Simulation summary

r2SCAN run on VTi2B6 (P6/mmm) finished: mean Bader charge on titanium atoms = 1.52 e, mean Bader charge on vanadium atoms = 1.32 e, mean Bader charge on boron atoms = -0.73 e
r2SCAN run on PbSr2O4 (Pbam) finished: bandgap pressure coefficient αP = 29.2 meV/GPa, calculated slope of Eg versus the natural logarithm of volume = -3.03 eV, calculated rate of change of the minimum vertical gap with the natural logarithm of volume = -4.27 eV, hydrostatic bulk modulus = 104 GPa